partially F-substituted Ge(100)-(2×1):Cl (one Cl per dimer atom, 4.7 Cl nm⁻² exchanged for F), reaction Cl(surface) + HF(g) → F(surface) + HCl(g), surface area of 1.28 nm² per cell | rev-vdW-DF2//r2SCAN+rVV10 (remark: r2SCAN+rVV10 missed its lab check on metals) | integral reaction energy at this coverage, averaged from zero coverage: 0.37 eV | incremental reaction energy, averaged from 3.1 per nm² up to this coverage: 0.36 eV
fluorinated anatase TiO2(101), with 5.2 terminal F and 5.2 bridging F per nm², recoil ejection of TiF from the surface, outward normal recoil on the TiF moiety as a whole, bridging ligands shared with neighbours included, surface coordination 5 Ti-O/1 F-Ti, Ti 2.80 Å down from the highest atom, 1.16 nm² surface cell, 0 K | RPBE on r2SCAN geometries (remark: not checked against measurements) | energy required to fully detach neutral TiF without re-optimisation of either fragment: 16.34 eV
amorphous form of InGaZnO4, Zn atom (bonded to 3 O; 3.16 Å from the defect) at an O vacancy with one H 3.5 Å away (charge -1; as H on metal; the missing O was bonded to 3 In and 1 Zn; the metals nearest to the vacant site are Zn at 1.5 Å, Zn at 1.7 Å, Zn at 1.8 Å, Zn at 2.4 Å and Zn at 3.2 Å) | LAK on r2SCAN geometries (remark: such values missed their lab check; a learned potential made the glass; metals trap two of the electrons, and in HSE06 such forms are almost never as stable as charge +1; includes a lasting rearrangement of the glass) | C_Q (e²qQ/h) of ⁶⁷Zn: 51.6 MHz
AlH2_ads → AlH_ads + H_ads on aluminum-terminated NiAl(100) | harmonic transition-state theory on optB88-vdW//rev-vdW-DF2 (remark: the same calculation in rev-vdW-DF2 missed its lab check on barriers) | log10(k_1/s⁻¹), forward step, T = 200 °C: 9.7 | log10(k_1/s⁻¹), forward step, T = 300 °C: 10.2 | log10(k_1/s⁻¹), forward step, T = 400 °C: 10.6 | log10(k_rev/s⁻¹) at 300 °C, per site at unit coverages: 7.2